{"formula": "wurtzite ZnO", "case": "osmium incorporated on the zinc sublattice (Os_Zn), charge +2, atom: Zn with 3 O at 1.90 Å, 5.3 Å from the defect", "xc": "r2SCAN ΔSCF", "remark": "such values missed their lab check, which had only other elements", "EB(Zn 2p) − EB(Zn 2p, perfect crystal) [eV]": 1.41, "Zn 2p initial-state CLS vs. defect-free bulk [eV]": 1.55, "final-state contribution to the Zn 2p core-level shift relative to the perfect crystal [eV]": -0.14}
{"formula": "GeSi3", "sg": "P-4m2, tetragonal", "case": "gold interstitial defect (Au_i), ordered alloy", "xc": "r2SCAN with HSE06 band edges", "remark": "a lower state may be missing; a charge may not be stable; this method missed its lab check", "lowest thermodynamically stable charge state [e]": -1}
{"formula": "gas-phase dissociative electron attachment e⁻ + AlMe(hfac) → Al(hfac)⁻ + CH3", "case": "hfac: hexafluoroacetylacetonato", "xc": "r2SCAN-D4//ωB97X-D3(BJ)", "remark": "not checked against measurements", "0 K thermochemical limit for the reaction [eV]": 0.69}
{"formula": "suspended 6-cation-layer-thick membrane cut parallel to the (101) plane of polar orthorhombic HfO2 (Pmn2_1)", "case": "indices referred to a 3.4 × 5.1 × 3.8 Å cell, 1 F⁻ adsorbed on the positive surface and as many F substituting for O on the negative surface per 26 Å² cell", "xc": "HSE06 on r2SCAN+rVV10 geometries", "remark": "not checked against measurements; includes the effect of the field from its faces' net charge; it may have no barrier to the lower form; rough, as the bare film leaves this phase; only metastable", "formation energy per surface charge pair from the bare film and HF, with H2O as byproduct (negative values are favorable) [eV]": 0.136}
{"formula": "gaseous MnCp(NH2)", "case": "name: amido(cyclopentadienyl)manganese", "xc": "ωB97M-V//ωB97X-D3(BJ)", "remark": "not checked against measurements", "vertical ionization potential [eV]": 7.47, "adiabatic ionization energy [eV]": 7.30, "electron affinity (vertical) [eV]": 0.06, "adiabatic electron affinity Eea [eV]": 0.25, "VDE of the anion [eV]": 0.52}
{"formula": "unimolecular decomposition of GeH3(NCO)(g) to GeH2(NCO)(g) and H(g)", "xc": "r2SCAN-D4//ωB97X-D3(BJ)", "remark": "not checked against measurements", "bond strength (BDE, 0 K) [eV]": 3.38}
{"formula": "CH2C(C)C(C)CH2O(ads) → CH2C(C)C(C)CHO(ads) + H(ads) on the Ru(0001) surface", "xc": "harmonic transition-state theory on rev-vdW-DF2", "remark": "this method missed its lab check on barriers", "log10 of the forward rate coefficient in s⁻¹ at 200 °C": 5.0, "log10 of the forward rate coefficient in s⁻¹ at 300 °C": 6.4, "log10 of the forward rate coefficient in s⁻¹ at 400 °C": 7.5, "log10 of the reverse rate constant in s⁻¹ at 300 °C, per site at unit coverages": 2.7}
{"formula": "gas-phase dissociative electron attachment e⁻ + GeHMe → GeH⁻ + CH3", "xc": "CCSD(T)//ωB97X-D3(BJ)", "remark": "not checked against measurements", "0 K thermochemical limit for the reaction [eV]": 1.52}
{"formula": "the gas-phase dissociation Ga(EtCp)Me⁺ → GaMe⁺ + EtCp", "xc": "ωB97M-V//ωB97X-D3(BJ)", "remark": "not checked against measurements", "E_diss at 0 K [eV]": 3.77}
{"formula": "diamond-cubic Ge", "sg": "Fd-3m, cubic", "case": "chromium on a lattice site (Cr_Ge), net spin moment: 2 μB for charge 0, 3 μB for charge -1", "xc": "DD-r2SCAN", "remark": "may be a broken-symmetry spin state; such values missed their lab check", "emission FWHM at 0 K for hole capture in charge state -1 [eV]": 0.08}
{"formula": "MgO", "sg": "Fm-3m", "case": "Na on Mg's site next to a vacancy of Mg, in its lowest form at each charge", "xc": "HSE06", "remark": "the supercell may bias an open shell's anisotropy; not checked against measurements", "(0/-1) charge transition level above the VBM at -1.5% hydrostatic volume change [eV]": 0.666, "(0/-1) charge transition level above the VBM at +1.5% hydrostatic volume change [eV]": 0.651, "Ev-referenced 0/-1 charge-state transition energy at -2% biaxial strain in the (001) plane, most favourable orientation [eV]": 0.618, "Ev-referenced 0/-1 charge-state transition energy at +2% biaxial strain in the (001) plane, most favourable orientation [eV]": 0.632, "ε(0/-1) − E_VBM for the lowest-energy orientation under [110] uniaxial stress at -1% strain [eV]": 0.632, "ε(0/-1) − E_VBM for the lowest-energy orientation under [110] uniaxial stress at +1% strain [eV]": 0.610}
{"formula": "adsorbed SiH3CH3 on Ni–Si-terminated NiSi(010) (lattice constants ordered b < a < c)", "xc": "detailed balance with unit sticking on rev-vdW-DF2", "remark": "this method missed its lab check on binding energies", "log10 of the rate constant for desorption in s⁻¹ at 200 °C": 7.5, "log10 of the rate constant for desorption in s⁻¹ at 300 °C": 9.0, "log10 of the rate constant for desorption in s⁻¹ at 400 °C": 10.1}
{"formula": "gas-phase dissociation CH2(SiMe3)2 → (CH3)3SiCHSi(CH3)3 + H", "case": "parent molecule: bis(trimethylsilyl)methane", "xc": "PBE0-D3(BJ)//ωB97X-D3(BJ)", "remark": "not checked against measurements", "bond strength (BDE, 0 K) [eV]": 4.04}
{"formula": "(010)-oriented monoclinic HfO2 between two (001)-oriented TiN electrodes with O added at an areal density of 7.5 nm⁻²", "case": "La on Hf's site (3.0 Å into the monoclinic HfO2(010) from the electrode's outer plane; nearest its centre are La at 0.0 Å, O at 2.3 Å and O at 2.3 Å) in a stack", "xc": "PBEsol on r2SCAN geometries", "remark": "atoms' shifts narrowly missed their lab check; one small model of the interface; includes a wider rearrangement of the stack", "initial-state contribution to the defect-induced O 1s binding-energy shift ΔEB, averaged over 2 atoms 2.6 Å from the defect center (algebraically higher of 2 distinct shifts at that distance) [eV]": -0.08, "defect-induced O 1s BE shift in the initial-state approximation (one atom, 3.2 Å from the defect center) [eV]": -0.25, "defect-induced Ti 2p BE shift in the initial-state approximation (one atom, 3.3 Å from the defect center) [eV]": -0.76, "defect-induced Ti 2p BE shift in the initial-state approximation (one atom, 3.4 Å from the defect center) [eV]": -0.34, "defect-induced Hf 4f BE shift in the initial-state approximation (one atom, 3.4 Å from the defect center) [eV]": -0.74, "defect-induced Ti 2p BE shift in the initial-state approximation (one atom, 3.5 Å from the defect center) [eV]": -0.52}
{"formula": "Si(100)-2×1 fully covered by Cl-Si-Si-Cl dimers", "case": "one impact of a neutral 5 eV Cl atom, incident along the normal, aimed at a point 0.1 Å from the highest Si atom, on a line that passes 0.75 Å from Cl 1.9 Å above the top and 0.10 Å from Si at the top, slab at 0 K, depths below the host's highest atom, negative above it", "xc": "r2SCAN molecular dynamics", "remark": "one trajectory, not a mean", "kinetic energy of the target slab 1.3 fs into the simulation [eV]": 0.00, "kinetic energy of the target slab 13.1 fs into the simulation [eV]": 0.00, "kinetic energy of the target slab 24.9 fs into the simulation [eV]": 0.01, "kinetic energy of the target slab 37.4 fs into the simulation [eV]": 0.19, "kinetic energy of the target slab 44.2 fs into the simulation [eV]": 0.90, "kinetic energy of the target slab 60 fs into the simulation [eV]": 3.43}
{"formula": "abstraction AlCl3(g) + SiH3(g) → AlCl2(g) + SiH3Cl(g)", "xc": "CCSD(T)//ωB97X-D3(BJ)", "remark": "the same calculation in ωB97M-V missed its lab check on activation energies; the saddle lies below the separated products", "enthalpic barrier at 298 K from infinitely separated reactants along the doublet reaction path [kJ/mol]": 31.0}
{"formula": "t-phase ZrO2 (P42/nmc) with 18.8% Cr (cation-site basis) and 4.69% compensating O vacancies (O-site basis)", "case": "no applied stress, one SQS realization with cell contents Zr26Cr6O61", "xc": "r2SCAN+rVV10", "remark": "the tetragonal cell is distorted, and is tetragonal only on average", "average transverse effective charge Z*T of Cr [e]": 3.29, "average transverse effective charge Z*T of Zr [e]": 5.36, "average transverse effective charge Z*T of O [e]": -2.61}
{"formula": "pristine RuAl(110)", "case": "surface Al atom (bonded to 6 Ru and 3 Al, and to N and C of the adsorbate; 0.3 Å below the adsorbate-free surface's top heavy atom) beside intact adsorbed pyridine, adsorption density 1.00 nm⁻²", "xc": "r2SCAN on r2SCAN+rVV10 geometries", "Bader atomic charge q(Al) in the electronic ground state [e]": 2.08, "final-state partial charge on Al from Bader analysis, including the charge of the core hole [e]": 0.92}
{"formula": "zinc-blende CdS", "sg": "F-43m", "case": "Hf on Cd's site", "xc": "DD-RSH-CAM + a hydrogenic model with r2SCAN's band mass", "remark": "spin-orbit coupling matters here, and is left out; less sure for a partly filled d or f shell", "(2+/+) charge transition level above the VBM [eV]": 2.57, "(2+/+) charge transition level below the CBM [eV]": 0.11, "(+/0) charge transition level above the VBM [eV]": 2.65, "donor ionization energy (+/0) [eV]": 0.03}
{"formula": "reaction Mo(CH2CHCH2)Cp(CO)2* → MoCp(CO)2* + CH2CHCH2* on Mo(110) precovered with 1.1 (Cp) per nm²", "case": "slab cell with a surface area of 1.75 nm²", "xc": "optB88-vdW//rev-vdW-DF2", "remark": "the same calculation in rev-vdW-DF2 missed its lab check on clean surfaces' barriers; it may split as it lands; the saddle has no imaginary mode on a rigid slab", "forward barrier Ea,fwd, referenced to the adsorbed reactant [eV]": 0.04}
{"formula": "a single Au adatom at an A step (with a square microfacet) of Co(0001)", "xc": "RPBE", "remark": "the same calculation in r2SCAN+rVV10 missed its lab check on metal adatoms", "atomic adsorption energy at the ascending step edge, relative to the free atom (negative if bound) [eV]": -3.046}
{"formula": "reduced-density amorphous SiO2", "case": "reaction Si-O + HF → Si-F + H-O of one molecule with one Si-O bond, once the molecule has reacted with one 1.61 Å bond between the attacked Si (bonded to 4 O) and the leaving O (bonded to 2 Si, bond angle 125°), selected for its low transition state", "xc": "r2SCAN+rVV10", "remark": "the glass is a bond-switching model", "partial charge of the attacked silicon from Bader analysis [e]": 3.26, "Bader charge on the leaving O atom [e]": -1.44, "Bader charge on the F atom of the molecule [e]": -0.84, "partial charge (Bader) on the transferred H [e]": 0.64}
{"formula": "the gas-phase dissociative electron attachment e⁻ + CdMe2 → CdMe⁻ + CH3", "xc": "r2SCAN-D4//ωB97X-D3(BJ)", "remark": "not checked against measurements", "0 K thermochemical limit for the reaction [eV]": 1.58}
{"formula": "amorphous In-Zn oxide (In:Zn = 1:3)", "case": "O atom (of a hydroxyl; neighbours Zn at 1.95 Å (which has 4 O), Zn at 1.98 Å (4 O), In at 2.28 Å (4 O); H at 1.030 Å; 1.03 Å from the defect) at interstitial H (charge -1; as a hydroxyl; nearest metals Zn at 2.3 Å, Zn at 2.3 Å, Zn at 2.4 Å, Zn at 2.5 Å and Zn at 2.7 Å)", "xc": "LAK on r2SCAN geometries", "remark": "such values missed their lab check; a learned potential made the glass; it may ionize in a larger cell; metals trap two of the electrons, and in HSE06 such forms are almost never as stable as charge +1; includes a lasting rearrangement of the glass", "¹⁷O quadrupolar coupling constant C_Q [MHz]": -3.59, "EFG asymmetry parameter η": 0.04}